Calculated properties

With scalar-relativistic r2SCAN, we obtain for an isolated pair of neutral Ir and Tl atoms (lowest electronic state found, relative to the separate atoms) (remark: not checked against measurements) an interaction potential at an internuclear distance of 1 Å of 361.4 eV and an interaction potential at an internuclear distance of 1.1 Å of 231.0 eV.
Calculations on H⁺ fragment ion production via e⁻ + YH2(NH2) → YH(NH2) + H⁺ + 2e⁻ in the gas phase with B2GP-PLYP-D3(BJ)//ωB97X-D3(BJ) (remark: not checked against measurements) yield a thermochemical reaction threshold ΔE(0 K) of 16.54 eV.
Calculations on Re3Ge7 (Cmcm) (r2SCAN structure, axes a < b < c) with HSE06 + Boltzmann transport with a constant relaxation time (remark: the same calculation in r2SCAN missed its lab check on Hall coefficients for a constant mean free path; so anisotropic that a polycrystal's value can lie far from the mean) yield a normal Hall coefficient at 295 K (low field along a, negative for n-type conduction) of -55.2 ×10⁻¹⁰ m³/C, a normal Hall coefficient at 295 K (low field along b, negative for n-type conduction) of -10.4 ×10⁻¹⁰ m³/C, a normal Hall coefficient at 295 K in a weak magnetic field parallel to c (negative for n-type conduction) of -3.80 ×10⁻¹⁰ m³/C and a directionally averaged low-field Hall coefficient R_0 at T = 295 K of -23.1 ×10⁻¹⁰ m³/C.
With r2SCAN meta-GGA, we obtain for Mo (molybdenum) (Im-3m) (fully relaxed (123)[-1-11] shear deformation) a smallest molybdenum–molybdenum separation at maximum stress between atoms that were neighbours at zero strain of 2.62 Å and a longest Mo–Mo bond length at peak stress (bonds as defined in the unstrained crystal) of 3.41 Å.